Computed values

compound	space group	case	method	result
alpha-Al2O3	R-3c	Cd on Al's site, charge +1, spin 1, about C3 symmetry, nucleus: Al with 6 O at 1.85 to 1.98 Å, 1.88 Å from the atom with the most spin, mean of 3 alike	HSE06	e²qQ/h of ²⁷Al 1.77 MHz; electric field gradient asymmetry parameter 0.87; ∫(ρ↑ − ρ↓) dV over the atom's Voronoi cell -0.001 electrons; N_s↑ − N_s↓ in the atom's PAW sphere -0.001 electrons; N_p↑ − N_p↓ in the atom's PAW sphere -0.001 electrons
w-AlN	-	Al-site Ir, charge -2, spin 1, about C3v symmetry, nucleus: Al with 4 N at 1.87 to 1.90 Å, 5.16 Å from the atom with the most spin, mean of 6 alike	r²SCAN on HSE06 geometries	e²qQ/h of ²⁷Al 2.21 MHz; ∫(ρ↑ − ρ↓) dV over the atom's Voronoi cell 0.002 electrons